Simulation summary

Task: estimate the DFT-PBEsol result for tetragonal ordered RbCaP0.5As0.5 (No. 99).
Answer: min. optical phonon freq. at Γ (imag. as negative) 47.14 cm-1, average electronic part of the relative permittivity 5.812, directionally averaged lattice thermal conductivity κL at 300 K 1.318 W/(m·K), κL (⊥ c, 300 K) 1.596 W/(m·K), lattice thermal conductivity parallel to c (300 K) 0.762 W/(m·K) and lattice thermal conductivity (κxx + κyy + κzz)/3 at 300 K with one isotope per element 1.329 W/(m·K)

Q: What does HISS give for orthorhombic Cu1 P1 Pt1 S2 (No. 36)?
A: The cell volume per atom is 16 Å³ per atom.

Task: estimate the DFT (r2SCAN) result for trigonal Cd1 Cl6 In1 Tl1 (No. 149) (remark: without LO-TO splitting).
Answer: highest Γ-point phonon frequency 267 cm-1

Q: What does DFT (r2SCAN) give for orthorhombic Mo1 Si4 Ti2 V1 (No. 25)?
A: The heat of formation is -0.4 eV atom⁻¹.